Simulation summary

Sc on Si's site at the C core of the basal 30° Shockley partial in SiC (P63mc) (4H polytype, Burgers vector 1/3⟨1-100⟩, line along ⟨11-20⟩, glide plane (0001), core structure: glide set, with its core atoms paired along the line, one defect per 12.3 Å of line) was studied in r2SCAN (remark: this method missed its lab check in Si), where its E_b to the dislocation (q = -1, E_b > 0 attractive) equals 0.96 eV and its E_b to the dislocation (q = 0, E_b > 0 attractive) equals 1.54 eV.

Magnesium on the indium sublattice at the P-core 30° Shockley partial dislocation in InP (No. 216) (Burgers vector 1/6⟨112⟩, line along ⟨110⟩, glide plane (111), core structure: glide set, with its core atoms paired along the line, one defect per 16.7 Å of line) was studied in dielectric-dependent r2SCAN hybrid on r2SCAN geometries (remark: the same calculation in r2SCAN missed its lab check in Si; includes the potential of a charged line, which depends on the cell), where its E_b to the dislocation (q = -1, E_b > 0 attractive) equals 0.40 eV.